DFT (r2SCAN) gives a Ni-on-Si substitution (NiSi) in Al₃Fe₂Si (space group No. 227) (1 in 4) a density of states within about 0.4 eV of the Fermi energy of 0.615 states/eV per atom. hybrid DFT (HSE06) gives Rh at a substitutional site (RhMo) in Mo (1 in 32) a density of states within about 0.4 eV of the Fermi energy of 0.539 states/eV per atom. DFT (r2SCAN) gives a neutral interstitial O atom (Oᵢ) in BiSr₈Sb₅ (space group No. 82) (28-atom cell) a density of states within about 0.4 eV of the Fermi energy of 0.547 states/eV per atom. OFR2 gives Fe substituting for Co (3-fold site) in CoAg (space group P-3m1) (25% Fe) a density of states within about 0.4 eV of the Fermi energy of 0.746 states/eV per atom, a DOS spin polarization near E_F of -60.27 %, a total spin magnetic moment of the cell of 8.232 Bohr magnetons and a maximum local spin moment of 2.831 Bohr magnetons. DFT-PBEsol predicts that RuTa₂CN₂ (space group No. 6) has a density of states within about 0.4 eV of the Fermi energy of 0.478 states/eV per atom. DFT (r2SCAN) gives a neutral vacant Te site (VTe) (site 2 of 2) in Y₄AsTe₃ (space group No. 65) (32-atom cell) a density of states within about 0.4 eV of the Fermi energy of 0.480 states/eV per atom. SOGGA predicts that Ni₂V₃ (space group No. 69) has a density of states within about 0.4 eV of the Fermi energy of 0.939 states/eV per atom. hybrid DFT (HSE06) gives a neutral interstitial B atom (Bᵢ) in In₂Ag₂AuPd₂ (space group No. 12) (28-atom cell) a density of states within about 0.4 eV of the Fermi energy of 0.241 states/eV per atom. DFT (r2SCAN) predicts that BiAu₂AgCa₄ (space group No. 166) has a density of states within about 0.4 eV of the Fermi energy of 0.426 states/eV per atom, an arithmetic mean of the Voigt and Reuss shear moduli of 17.44 GPa, a Hill Young's modulus E_H of 45.67 GPa, an elastic tensor component C11 of 73.26 GPa, an elastic tensor component C12 of 42.19 GPa and an elastic tensor component C13 of 25.55 GPa. DFT (r2SCAN) gives a Te-on-Se substitution (TeSe) in Y₈SiSe₃S₄ (space group No. 166) (1 in 6) a density of states within about 0.4 eV of the Fermi energy of 0.360 states/eV per atom. v2-sregTM gives Sc3Pd2Cu (space group P-3m1) a density of states within about 0.4 eV of the Fermi energy of 0.730 states/eV per atom. DFT-PBEsol gives a Ga-on-Bi substitution (GaBi) in BiY₂O₂ (space group No. 139) (1 in 5) a density of states within about 0.4 eV of the Fermi energy of 0.244 states/eV per atom. hybrid DFT (HSE06) gives a neutral vacant Mn site (VMn) (site 1 of 4) in Ru₃Mn₈Nb (space group No. 156) (36-atom cell) a density of states within about 0.4 eV of the Fermi energy of 0.692 states/eV per atom. HSE12s predicts that Ag2CuAl9 (space group P-3) has a density of states within about 0.4 eV of the Fermi energy of 0.303 states/eV per atom. DFT (r2SCAN) predicts that AlWC₂ (space group No. 156) has a density of states within about 0.4 eV of the Fermi energy of 0.358 states/eV per atom. hybrid DFT (HSE06) gives NiCo₅NbTa (space group No. 123) a density of states within about 0.4 eV of the Fermi energy of 0.435 states/eV per atom.